hexagonal Hf3Se4 [P6_3/m]
functional: r2SCAN
nearest neighbours (Hf–Se): 2.66 Å

tetragonal NbPd15Sn4 [P4/mmm]
functional: r2SCAN
colour CIELAB (L*): 85
colour CIELAB (a*): -1
colour CIELAB (b*): 5
colour CIELAB (C*): 5

NbPdAs2 [Pnma]
functional: r2SCAN
nearest neighbours (Pd–As): 2.52 Å
nearest neighbours (Nb–As): 2.64 Å

orthorhombic Tb3NiSi2 [Pnma]
functional: r2SCAN
energy of formation: -0.81 eV/atom

orthorhombic Ba4InN [Cmcm]
functional: r2SCAN+rVV10
nearest neighbours (Ba–N): 2.54 Å
nearest neighbours (Ba–In): 3.78 Å

rhombohedral MgGaAlGe [R3m]
functional: r2SCAN
states at the Fermi level per eV per atom of its element (Ga 4s): 0.044
states at the Fermi level per eV per atom of its element (Ga 4p): 0.29
states at the Fermi level per eV per atom of its element (Al 3p): 0.080
states at the Fermi level per eV per atom of its element (Ge 4s): 0.012
states at the Fermi level per eV per atom of its element (Ge 4p): 0.23

tetragonal Hf4AlSn [I422]
functional: r2SCAN
nearest neighbours (Al–Sn): 2.70 Å
nearest neighbours (Hf–Hf): 2.92 Å

tetragonal ErCuSb2 [P4/nmm]
functional: r2SCAN
density: 8.82 g/cm³

triclinic BaNiScS3 [P-1]
functional: r2SCAN
shear modulus: 36.7 GPa
Young's modulus: 91.9 GPa
Poisson ratio: 0.25
density: 4.22 g/cm³
hydrostatic bulk modulus: 61.3 GPa
universal anisotropy index: 0.35

Ba2RhPtBi4 [Amm2]
functional: r2SCAN+rVV10
remark: metallic, and in good metals electrons carry most of the heat
bulk over shear modulus: 2.73
longitudinal sound speed: 3.00 km/s
transverse sound speed: 1.49 km/s
mean sound speed: 1.67 km/s
Debye temperature: 160 K
minimum lattice thermal conductivity: 0.34 W/(m K)

La4Sn2Bi [I-42d]
functional: r2SCAN
remark: metallic, and in good metals electrons carry most of the heat
bulk over shear modulus: 1.92
longitudinal sound speed: 3.49 km/s
transverse sound speed: 1.94 km/s
mean sound speed: 2.16 km/s
Debye temperature: 198 K
minimum lattice thermal conductivity: 0.39 W/(m K)

monoclinic MgRh6Zn [C2/m]
functional: r2SCAN
mean Bader charge (Mg): 1.61 e
mean Bader charge (Rh): -0.35 e
mean Bader charge (Zn): 0.50 e